In4P2AsSb in No. 82, Si_{P} center (site 1 of 2), 1 out of 10 / DFT-r2SCAN / lattice constant a: 6.130 Å / lattice constant c: 12.20 Å / mean distance from the doped site to its 4 nearest neighbours: 2.562 Å / change in volume per atom: 0.328 %
CoAu2Cu3Sn6 in No. 156, Zn_{Cu} center (next to 1 Co, 1 Cu and 6 Sn), 1 out of 9 / DFT-r2SCAN / lattice constant a: 4.154 Å / lattice constant c: 15.76 Å / mean distance from the doped site to its 8 nearest neighbours: 2.728 Å / change in volume per atom: 0.757 %